First-principles data

gas-phase dissociative ionization e⁻ + IrMeF2 → IrF2 + CH3⁺ + 2 e⁻ | B2GP-PLYP-D3(BJ)//ωB97X-D3(BJ) (remark: not checked against measurements) | thermochemical threshold energy at 0 K 12.30 eV
2H-WSe2 (P63/mmc), interstitial Ta | r²SCAN+rVV10 (remark: the spin is unsure; a lower state may be missing) | local moment on the Ta atom (charge 0, in its PAW sphere) 0.23 μB | local moment on the Ta atom (charge -2, in its PAW sphere) 0.18 μB
amorphous 1:4:1 indium-gallium-zinc oxide, O atom (bonded to 1 In, 1 Ga and 1 Zn at 1.80 to 2.20 Å), defect-free, quenched sample 2 | LAK on r²SCAN geometries (remark: such values missed their lab check; a learned potential made the glass) | quadrupole coupling C_Q of ¹⁷O 4.93 MHz
(2×2)-O_hcp/Ru(0001) at θ_O = 0.25, O atom (bonded to N) of intact adsorbed NO, coverage 0.99 per nm² | r²SCAN ΔSCF on r²SCAN+rVV10 geometries (remark: not checked against measurements) | core-level O 1s binding-energy shift (relative to O bonded to 2 H in gaseous H2O, after adding the adsorbate-free surface's work function) -2.49 eV | initial-state part of the O 1s shift (relative to O bonded to 2 H in gaseous H2O, after adding the adsorbate-free surface's work function) 3.41 eV | final-state (screening) part of the O 1s shift (relative to O bonded to 2 H in gaseous H2O, after adding the adsorbate-free surface's work function) -5.90 eV
exchange reaction GaF3(g) + Al(CH3)3(g) → Ga(CH3)F2(g) + Al(CH3)2F(g) | ωB97M-V//ωB97X-D3(BJ) (remark: not checked against measurements) | reaction enthalpy at 298 K -144.7 kJ/mol | Gibbs energy of reaction at 100 °C and 1 bar -152.2 kJ/mol | Gibbs energy of reaction at 200 °C and 1 bar -154.1 kJ/mol | Gibbs energy of reaction at 300 °C and 1 bar -156.0 kJ/mol | Gibbs energy of reaction at 400 °C and 1 bar -157.8 kJ/mol
Cl substituting for Ir at the metastable form of the coincidence interface of IrAl(110) with O-terminated α-quartz SiO2(0001), one solute atom per 1.27 nm², matched at 10:6 surface cells, rotated by 0°, SiO2 strained by 1.4% and -0.6% | RPBE (remark: the same calculation in r2SCAN missed its lab check; an idealized interface, with no sites tried inside the SiO2; the partner has distorted; the clean interface may be only metastable; the conductor would break within itself first; the fracture surfaces are metastable; the bare oxygen-rich face may have a lower form) | Rice-Wang change in the work of separation per solute atom (negative if embrittling) (solute on the IrAl fracture surface) -1.48 eV
gaseous RuOF3⁺, triplet, cation of: trifluorooxoruthenium | ωB97X-D3(BJ) | Ru-O distance 1.597 Å | Ru-F distance (center to ligand) 1.772 Å | F-Ru-F angle 103 degrees | F-Ru-O angle 115 degrees
monoclinic (P21/c) ZrO2 with Si on 6.25% of the cation sites, the dopants successively filling adjacent cation planes perpendicular to the polar phase's b axis, stress-free, Zr30Si2O64 cell | DFT-LDA | mean static permittivity (at fixed strain) 18.6 | lowest principal static permittivity (at fixed strain) 15.9 | middle principal static permittivity (at fixed strain) 19.0 | highest principal static permittivity (at fixed strain) 21.1
C_Ta in ε-TaN(10-11) (N termination, site depth 3.7 Å), C relaxes off the site | rev-vdW-DF2 (remark: this method missed its lab check on pure metals; metastable, as a structure with a displaced host atom lies over 1 eV lower) | substitution energy (C taken from gaseous CH4 minus 2 H2, Ta returned to solid Ta) 8.44 eV
a 5-atom Ru cluster on monolayer WS2, lowest heaped or upright form | r²SCAN+rVV10 | shortest Ru-Ru distance within the cluster 2.25 Å | shortest distance to a surface S atom 2.18 Å | net Bader charge on the cluster 0.81 e | net Hirshfeld spin moment on the cluster 5.4 μB | adhesion energy against the free cluster frozen in this shape (positive if bound) 5.89 eV
*AlF2 → *AlF + *F on the Al/Rh-terminated RhAl(110) facet | optB88-vdW//rev-vdW-DF2 (remark: the same calculation in rev-vdW-DF2 missed its lab check) | activation barrier from the adsorbed reactant 0.83 eV
reaction Rh(hfac)(CO)2(g) + 1/2 Al(CH3)3(g) → Rh(s) + 1/2 Al(hfac)(CH3)2(g) + 1/2 Hhfac(g) + 1/4 C2H4(g) + 2 CO(g), Hhfac: hexafluoroacetylacetone (enol), hfac: hexafluoroacetylacetonate | ωB97M(2) with measured sublimation enthalpies (remark: the same calculation in ωB97M-V missed its lab check) | reaction enthalpy at 298 K -0.08 eV